1. SnGeTeS3 [P1, #1]: PBEsol+D3 (remark: doubtful: it relaxed to a cell whose proportions differ from the given one's by over 8%) SnGeS4–SnGeTe4 mixing energy (I-4 endmembers as reference) 17.93 meV per atom